Computed values

formula	symmetry	case	functional	remark	result
W_Ga near the a-SiO$_2$/a-InGaZnO$_4$ interface	-	0.3 Å into the amorphous InGaZnO4 from interface 1	HSE06 hybrid DFT	one site in one model; shallow levels aren't counted	stable defect charge at E$_F$ − E$_V$ = 0, with E$_V$ that of a-InGaZnO$_4$ 3 e; q(E$_F$ = E$_{CBM}$), a-InGaZnO$_4$ 1 e
HfZrO4	Pc	C on O's site, on the O site with 2 Hf + 2 Zr neighbours at a mean 2.19 Å, net spin 1 μB at charge +5 and 0 μB at charge +4	HSE06 hybrid DFT	it has rearranged away from the named sites; one charge is never the lowest (negative U); an unsure charge correction; a lower structure may be missing; such barriers missed their lab check, and real ones can be far lower	Marcus barrier height for electron trapping at the defect with charge +5 0.83 eV